According to r2SCAN+rVV10, a surface O atom (bonded to Si, and to Si of the adsorbate; 0.1 Å above the adsorbate-free surface's top heavy atom) beside the adsorbed product of the step O-Si(SiCl3)Cl2* + H2O → O-Si(SiCl3)Cl(OH)* + HCl (earlier: Si2Cl6 binds at O-H and loses Cl as HCl; SiCl3 = trichlorosilyl) on (101) face of alpha-cristobalite SiO₂ carrying 4.9 hydroxyls per square nanometre as single silanols (adsorbed at a surface density of 0.61 × 10¹⁴ per cm²) (remark: the product may have lower forms) has a bond length O-Si of 1.62 Å and a bond length O-Si (to the adsorbate) of 1.61 Å.